Calculated properties

Li2BiVO6 (R3), on the lattice of Li2BiNbO6
functional: GGA-PBEsol
mean nearest-neighbour (NN) spacing: 1.909 Å
mean bond length between the V site and its 6 nearest neighbours: 1.924 Å

Ru3Co intermetallic (Imm2, orthorhombic), uniaxial strain ∥ [010]: +3%, transverse dimensions constant
functional: GGA-PBEsol
mean nearest-neighbour (NN) spacing: 2.611 Å
minimum distance from Co to its nearest neighbors: 2.610 Å
longest Co bond length in the first coordination shell: 2.662 Å